DFT results

rhombohedral aluminium fluoride, Se substitutional on F (SeF)
functional: r2SCAN
shortest Se–F bond length, q = +1: 2.13 angstrom
Se displacement from the ideal lattice site, charge state +1: 1.02 angstrom
shortest Se–Al bond length, q = 0: 2.30 angstrom
Se displacement from the ideal lattice site, charge state 0: 0.80 angstrom
shortest Se–Al bond length, q = -1: 2.23 angstrom
Se displacement from the ideal lattice site, charge state -1: 0.81 angstrom